Simulation summary

compound; space group; case; functional; remark; result
tetragonal SrAgAlGa5; P4mm, no. 99; -; HSE12s; -; density of electronic states g(E) within roughly 0.4 eV on either side of the Fermi level 0.243 states/eV per atom
rhombohedral Pd3Tl2Se2; R-3m, no. 166; neutral V_Tl (8-fold site), supercell of 28 atoms; GGA-PBEsol; -; density of electronic states g(E) within roughly 0.4 eV on either side of the Fermi level 0.497 states/eV per atom
trigonal TiNb7Al4C4; P3m1, no. 156; Mo_Nb (site 3 of 7), 3.57% Mo doping; r2SCAN meta-GGA; -; density of electronic states g(E) within roughly 0.4 eV on either side of the Fermi level 0.352 states/eV per atom
hexagonal Ti2RuAl3; P63/mmc, no. 194; -; DFT-LDA; -; density of electronic states g(E) within roughly 0.4 eV on either side of the Fermi level 0.977 states/eV per atom
Fe5CoPt2; I4/mmm; -; GGA-PBEsol; -; "density of electronic states g(E) within roughly 0.4 eV on either side of the Fermi level 1.170 states/eV per atom; degree of spin polarisation around EF -26.54 %; largest atomic spin magnetic moment 2.636 μB"
tetragonal CeRhP; I41md, no. 109; -; r2SCAN meta-GGA; -; density of electronic states g(E) within roughly 0.4 eV on either side of the Fermi level 2.094 states/eV per atom
cubic niobium(II) oxide; Pm-3m, no. 221; P_O, 8.33% P doping; r2SCAN meta-GGA; -; density of electronic states g(E) within roughly 0.4 eV on either side of the Fermi level 0.350 states/eV per atom
trigonal Ag2CrO2; P-3m1, no. 164; neutral V_O, supercell of 35 atoms; GGA-PBEsol; -; "density of electronic states g(E) within roughly 0.4 eV on either side of the Fermi level 0.431 states/eV per atom; degree of spin polarisation around EF 77.88 %; M_tot per cell 18.83 μB; largest atomic spin magnetic moment 2.295 μB"
trigonal YCuAl; P31m, no. 157; -; HSE06 hybrid DFT; -; density of electronic states g(E) within roughly 0.4 eV on either side of the Fermi level 0.463 states/eV per atom
Sr3Mn2FeO9; P3m1; neutral Mn vacancy (site 1 of 2), 45-atom cell; r2SCAN meta-GGA; doubtful; density of electronic states g(E) within roughly 0.4 eV on either side of the Fermi level 0.379 states/eV per atom
tetragonal RhGa4Al; I4/mcm, no. 140; -; SCAN; -; density of electronic states g(E) within roughly 0.4 eV on either side of the Fermi level 0.344 states/eV per atom
monoclinic tungsten monoboride; C2/c, no. 15; -; rev-vdW-DF2; -; density of electronic states g(E) within roughly 0.4 eV on either side of the Fermi level 0.378 states/eV per atom